Formula; Symmetry; Case; Functional; Frequency of the lowest Γ-point optical mode (negative values denote imaginary frequencies) [cm-1]
Si2GeN4; P2_1/m, #11; +2% [010] uniaxial strain; PET-OMAD-S+D3(BJ) (machine-learned potential); 127.9